Computed values

We ran r²SCAN+rVV10 on Mo2N3 (space group P-3m1) and found that its net magnetic moment μ is 0.00 μB/atom.
We ran r2SCAN meta-GGA on YZr3Si4 (space group No. 59) and found that its E_form is -0.92 eV atom⁻¹.
We ran r²SCAN+rVV10 on the (001) surface of Ta2NbBi (space group I4/mmm) and found that its electron work function is 4.10 eV.
We ran r²SCAN+rVV10 on the BaAl4(112) surface (space group No. 139) and found that its electron work function is 3.61 eV.